{"compound": "hexagonal carborundum", "space_group": "P63mc", "system": "6H polytype, in shear on (0001) along [2-1-10], other stresses relaxed", "method": "HSE06 on r²SCAN geometries", "remark": "the same calculation in r2SCAN missed its lab check", "theoretical strength in shear τth (estimated at the strain of the r²SCAN stress peak) [GPa]": 34.3}
{"compound": "cubic rhodium monosilicide", "space_group": "P213", "system": "B20 structure, in shear on (001) along [110], other stresses relaxed", "method": "DFT-r2SCAN", "remark": "this method missed its lab check", "τ_ideal (true shear stress, first peak) [GPa]": 15.7, "ratio of ideal shear strength to shear modulus": 0.153}